We ran RPBE on C segregated interstitially to the Σ9 (114)[1-10] STGB in bcc W (one C atom per 0.21 nm² of boundary, pulled along its normal at 0 K with the lateral lattice held, 34-site bicrystal 4.5 Å across at its narrowest with boundaries 13 Å apart, strain counted from the clean bicrystal's length, tension positive) and found that its normal stress (at 0% strain) is -3.1 GPa, its normal stress (at 3% strain) is 9.6 GPa, its normal stress (at 6% strain) is 19.8 GPa, its normal stress (at 9% strain) is 27.7 GPa, its normal stress (at 12% strain) is 33.3 GPa and its normal stress (at 15% strain) is 37.1 GPa.
We ran GGA-PBEsol on the Σ9 (114)[1-10] symmetric tilt grain boundary in bcc Mo (pulled along its normal at 0 K with the lateral lattice held, 36-site bicrystal 4.5 Å across at its narrowest with boundaries 14 Å apart, 520 eV cutoff, strain counted from the clean bicrystal's length, tension positive) (remark: not fully relaxed) and found that its normal stress (at 14.25% strain) is 17.3 GPa and its normal stress (at 15% strain) is 14.3 GPa.